- O8Pd4Sr (R-3m, rhombohedral), on the lattice of SrNi4O8: DFT (PBEsol) (remark: doubtful: the cells may be in different spin or electronic states, so their differences needn't come from the stated change) D(E) averaged from about 0.4 eV below to about 0.4 eV above E_F 0.710 states/eV per atom